First-principles data

We ran r2SCAN on Na3CaB5O10 (P-1) and found that its G is 20.5 GPa, its modulus of elasticity in tension is 53.9 GPa, its Poisson's ratio (μ) is 0.32, its theoretical density is 2.44 g/cm³, its incompressibility K is 41.1 GPa and its universal elastic anisotropy index is 1.9. In the lab, Na3CaB5O10 (P-1) shows a density of 2.429 g/cm³ (single crystal, calculated from X-ray cell, X-ray diffraction).
We ran r2SCAN on RuRh$_2$Pd (R-3m) and found that its G is 134 GPa, its modulus of elasticity in tension is 344 GPa, its Poisson's ratio (μ) is 0.28, its theoretical density is 12.3 g/cm³, its incompressibility K is 261 GPa and its universal elastic anisotropy index is 0.57.
When BaTb$_2$Te$_4$ (Pnma) is calculated with r2SCAN+rVV10, the G is 22.5 GPa, the modulus of elasticity in tension is 57.8 GPa, the Poisson's ratio (μ) is 0.28, the theoretical density is 6.46 g/cm³, the incompressibility K is 44.1 GPa and the universal elastic anisotropy index is 0.12.
We ran r2SCAN+rVV10 on YBr3 (R-3) and found that its G is 6.7 GPa, its modulus of elasticity in tension is 17.1 GPa, its Poisson's ratio (μ) is 0.27, its theoretical density is 3.99 g/cm³, its incompressibility K is 12.1 GPa and its universal elastic anisotropy index is 0.71. When YBr3 (R-3) is measured, the density is 3.95 g/cm³ (FeCl3 type).